Computed values

PBEsol gives a lone Pt ad-atom on W(100) (remark: the same calculation in r2SCAN+rVV10 missed its lab check on metal adatoms) an adsorption energy referenced to the isolated gas-phase atom (negative if bound) of -7.582 eV.

r2SCAN+rVV10//rev-vdW-DF2 predicts that the reaction CH3CH2OH* → CH3CH2O* + H* on Ru(0001) precovered with 1.9 (MeCp) per nm² (1.59 nm² cell) (remark: the same calculation in rev-vdW-DF2 missed its lab check on clean surfaces' barriers) has a transition-state energy relative to the adsorbed reactant of 0.56 eV and a reverse activation energy relative to the separately adsorbed products of 1.42 eV.

r2SCAN+rVV10 on rescaled rev-vdW-DF2 geometries gives B adsorbed on Cu(100) (1.7 B atoms per nm², energetically preferred site) (remark: the same calculation in rev-vdW-DF2 missed its lab check on pure metals) an Ead of B with μ_B = E(BH3) − (3/2) E(H2) (gas-phase molecules, negative if exothermic) of -0.15 eV.

r2SCAN gives a Zn atom (bonded to 5 O; to 4 O without the defect; 3.85 Å from the defect) at interstitial H (charge -1; as a hydroxyl; nearest metals Ga at 2.4 Å, Ga at 2.6 Å, Zn at 2.7 Å, Ga at 2.8 Å and Ga at 2.8 Å) in amorphous gallium-zinc oxide (1:1 Ga:Zn) (remark: not checked against measurements; a learned potential made the glass; metals trap two of the electrons; without the cell's charged background, about 0.2 eV higher per unit of positive charge; with the core hole its sign may differ) an initial-state ΔBE(Zn 1s) vs. the Zn mean in the defect-free film of -0.35 eV and a Zn 1s binding energy shift without final-state effects, relative to the same atom in the absence of the defect of -0.46 eV.

r2SCAN gives diffusion of the pair of substitutional S and a vacancy on Cu sites along the coincidence interface of Al-terminated θ-CuAl2(001) with TiN(001) (domain-matched at 1:4 surface unit cells, 0° twist, TiN carrying strains of 0.3% and 0.3%) (remark: this method missed its lab check; an idealized interface; a path might leave an antisite behind; a lower path may exist) a ΔEm ([010]) of 1.67 eV and a ΔEm ([-100]) of 1.67 eV.

r2SCAN+rVV10 on rescaled rev-vdW-DF2 geometries predicts that S in place of one Si atom 2.1 Å below the Sc-terminated ScSi(010) surface (axes c < a < b) (remark: the same calculation in rev-vdW-DF2 missed its lab check on pure metals; run without spin, though it may be magnetic) has a substitution energy of S for Si (S referenced to gas-phase H2S minus H2, Si to solid Si) of -0.90 eV.

TASK on r2SCAN geometries predicts that Zn-site-doped ZnSe (F-43m) with 3.4×10²⁰ In atoms per cm³ (1.56% of that sublattice) (periodically repeated neutral dopants, lattice constants fixed at the undoped r2SCAN values, no SOC) (remark: not checked against measurements; its carriers are neither clearly free nor bound) has a mean energy of the majority-spin In s level in the conduction band (above the valence band edge) of 2.91 eV, a bottom of the majority-spin In s level in the conduction band (above the valence band edge) of 2.83 eV, a top of the majority-spin In s level in the conduction band (above the valence band edge) of 2.96 eV, a filling of the majority-spin In s level in the conduction band of 95 % and a share on In of the majority-spin In s level in the conduction band of 32 %.

r2SCAN+rVV10 gives the removal of one surface atom as GeBr(g) on Ge(111), H-capped at every top Ge atom, with Br in place of 4.8 H per nm² (1.25 nm² supercell) (remark: not checked against measurements; an upper bound) a removal energy of the most easily removed site found, with surface species providing any ligands of 4.91 eV.

r2SCAN+rVV10//rev-vdW-DF2 predicts that CH3CHOH* on C6H6-precovered Mo(110), 1.7 C6H6 nm⁻² (supercell area of 1.75 nm²) (remark: the same calculation in rev-vdW-DF2 missed its lab check on clean surfaces) has a formation energy E_f with respect to gaseous CH4, H2O and H2 of 1.32 eV.

harmonic transition-state theory on RPBE//rev-vdW-DF2 gives H2* dissociation to 2 H* on tetragonal-phase WSi2(112) (Si-terminated, 8.0 Cl/nm² precoverage) (supercell area of 1.24 nm²) (remark: the layer has a lower arrangement that the search missed; the surface itself rearranges; may include a further rebuilding of the surface; the saddle is mainly another motion than the bond's breaking) a decadic logarithm of the reactive sticking coefficient at 300 °C in the absence of blocking by the layer of -10.5.

r2SCAN-D4//ωB97X-D3(BJ) gives the gas-phase dissociative ionization NbCl5(py) + e⁻ → [NbCl4(py)]⁺ + Cl + 2 e⁻ (py: pyridine) (remark: not checked against measurements) an Eth (thermochemical, 0 K) of 10.04 eV.

PBE0-D3(BJ)/SMD//B3LYP-D4 gives OH⁻-induced Ge-H bond rupture in the GeH2(SiH3)-H cluster of SiGe, with N(CH3)4⁺, in water (explicit solvation by 3 extra waters, 1 molar etchant in preassociated form, associative channel, distinct from the lowest channel identified) (remark: this method missed its lab check; ωB97M-V's barriers for Ge and SiGe are far above those from measured etch rates) a Gibbs free energy barrier at 25 °C (largest rise from the reactants or any preceding minimum) of 113.9 kJ mol⁻¹.

r2SCAN on rescaled PBEsol geometries gives a free-standing [100] nanowire (d = 1 nm) of cubic Co (Fm-3m) (26-atom repeat unit, axial transport at 300 K) (remark: not checked against measurements; a lower magnetic state may have been missed) a ballistic Landauer conductance of 10.3 G₀, a ballistic conductance per unit cross-sectional area of 0.996 ×10¹⁵ S/m², a (G_bal/A)/(G_bal/A)_bulk of 0.791, a conductivity normalised by its bulk value at the same constant τ of 0.692 and a ratio of majority-spin to total ballistic conductance of 51 %.

PBEsol predicts that a 6-atom Ag cluster on β-Si3N4(10-10) with 4.5 NH2 and 4.5 NH per nm² (unreacted with the surface) (remark: the same calculation in r2SCAN+rVV10 missed its lab check; may include a change of the surface itself) has a relative energy of the upright or heaped isomer with respect to the flat-lying isomer of -0.16 eV.

HSE06-D3(BJ)//r2SCAN+rVV10 predicts that the etch step *InF3 + HF(g) → *InF3-F + H (on 1 O) (HF splitting its H-F bond) on fluorinated bixbyite In2O3(111), with 10.1 F per nm² (at a site with one In that starts bonded to O at 2.09, O at 2.17, O at 2.29, F at 2.11, F at 2.16 and F at 2.24 Å, 1.78 nm² cell) (remark: not checked against measurements; a barrierless path may exist; a higher saddle may lie on the way; a lower path may exist; a surface atom is also pulled from its site; the surface has many forms, and lower ones may exist) has an intrinsic activation barrier (referenced to the adsorbed reactants) of 1.31 eV, a ΔETS vs. isolated reactants of 0.53 eV and a reverse activation energy of 0.78 eV.

TASK on r2SCAN geometries gives hexagonal ZnO (P63mc) in which Tl substitutes for 1.39% of the Zn (dopant concentration 5.9×10²⁰ cm⁻³) (periodically repeated neutral dopants, lattice constants fixed at the undoped r2SCAN values, no SOC) (remark: not checked against measurements; its carriers are neither clearly free nor bound; the conduction band edge is ill-defined) an energy change from undoped to doped crystal for the lowest majority-spin sublevel of the conduction band minimum of -0.703 eV, a spectral weight carried by the lowest component of the split majority-spin conduction band edge of 46 %, a doping-induced shift of the second-lowest majority-spin CBM sublevel of 0.417 eV and a spectral weight of the second-lowest level into which the conduction band edge splits, majority spin of 53 %.